Simulation summary

HfZrAg (P4/nmm) by r2SCAN+rVV10+SOC → near-Fermi-level density of states (DOS, window half-width ≈ 0.2 eV) 0.945 states/eV per atom
RbCaCl3 (P4/mbm) by PET-OMat-S (machine-learned potential) → ΔH_f -2.42 eV atom⁻¹
Ti6AlAs2 (P-62m) by DFT-LDA (remark: doubtful: it includes the strain energy of another functional's geometry) → ΔH_f -0.66 eV atom⁻¹
D03 Fe3Al, point defect Zn_Fe (next to 8 Fe), 1 of 24 replaced by DFT (r2SCAN) → a-axis length 5.794 angstrom, ⟨d⟩ from the doped site to its 8 NNs 2.490 angstrom, lattice volume change on a per-atom basis 0.411 %
IrSF, point defect Pb_Ir in a sheet, 1 of 12 replaced by hybrid DFT (HSE06) (remark: doubtful) → electron affinity χ 5.60 eV
CoNi3Si8 (Fmmm), Sb substituting for Si, 1 in 16 by DFT (PBEsol) → near-Fermi-level density of states (DOS, window half-width ≈ 0.4 eV) 0.255 states/eV per atom
BeCd2SeTe2 (Imm2), (010) surface, 8.5 Å film by hybrid DFT (HSE06) → IP 5.51 eV
Ru2CuAl6 (100) surface (C2/m), 4.2 Å thick by MACE-MPA-0 (machine-learned potential) → specific surface energy 1.52 J/m2
NaIBr2 (P6_3/mmc) by SCAN+rVV10 → conduction-band effective mass 0.45 m0
PbCdSnS3 (P3m1) by hybrid DFT (HSE06) → ΔH_f -0.51 eV atom⁻¹
BaSr2CrF8 (110) surface (P-1), 7.1 Å thick by r2SCAN+rVV10 → maximum spin magnetic moment on a single atom 3.263 Bohr magnetons
Pd3Ni3Ge2Si (P31m), neutral Ge-on-Ni antisite, 27-atom cell by PBEsol+DMFT → largest lasting magnetic moment of any d shell in the paramagnetic regime 0.026 Bohr magnetons, largest instantaneous d-electron local moment 0.960 Bohr magnetons
Cr2CoGaO6 (R3), point defect Ge_Co, 1 of 4 replaced by RS-DDH → calculated largest E_g near the Fermi energy 1.937 eV, calculated energy gap between occupied and unoccupied states 0.093 eV, cell spin magnetic moment 31 Bohr magnetons, maximum spin magnetic moment on a single atom 2.539 Bohr magnetons
AlIn14Ga9Se24 (P31m) by HSE06+D3(BJ) → calculated largest E_g near the Fermi energy 1.273 eV, calculated energy gap between occupied and unoccupied states 1.273 eV
MgO2 (Pa-3), Br substituting for Mg, 1 in 8 by LAK (remark: doubtful: it includes the strain energy of another functional's geometry) → substitution energy E_sub 10.28 eV
MgPb2S2Se (11-20) surface (P-3m1), 8.1 Å thick by DFT (r2SCAN) → electron affinity χ 3.09 eV
In3N2P (Cc), point defect Se_P, 1 of 6 replaced by DFT (PBEsol) → substitution energy E_sub -0.35 eV
Mo4BSi (101) surface (P4/mcc), 3.7 Å thick by hybrid DFT (HSE06) → work function φ 4.01 eV
Ta2MoRh9 (P4/mmm), point defect Va_Rh^0 (site 4 of 4), cell size N_atoms = 48 by BEEF-vdW → near-Fermi-level density of states (DOS, window half-width ≈ 0.4 eV) 0.681 states/eV per atom
Cd7ZnS8 (Imm2) by hybrid DFT (HSE06) → calculated largest E_g near the Fermi energy 1.215 eV, calculated energy gap between occupied and unoccupied states 1.215 eV
rock-salt InSe (Fm-3m), Na substituting for In, 1 in 16 by OFR2 → near-Fermi-level density of states (DOS, window half-width ≈ 0.4 eV) 0.414 states/eV per atom
LaRhGe (C2/m) by DFT (PBEsol) → V/N 21.4 Å^3/atom
Sc2S3 (Fddd), point defect Au_Sc (site 1 of 2), 1 of 16 replaced by DD-r2SCANH → calculated largest E_g near the Fermi energy 1.852 eV, calculated energy gap between occupied and unoccupied states 1.852 eV [lab value: undoped Sc2S3 (Fddd): band gap 2.8 eV]
Cs3CuF6 (P-1), neutral F vacancy (site 3 of 3), 30-atom cell by DFT (r2SCAN) → cell spin magnetic moment 5 Bohr magnetons, maximum spin magnetic moment on a single atom 1.219 Bohr magnetons